r²SCAN-D4//ωB97X-D3(BJ) run on the gas-phase dissociative ionization e⁻ + Sn(NMe2)3 → Sn(NMe2)2⁺ + NMe2 + 2 e⁻ (remark: not checked against measurements) finished: thermochemical threshold Eth(0 K) = 7.72 eV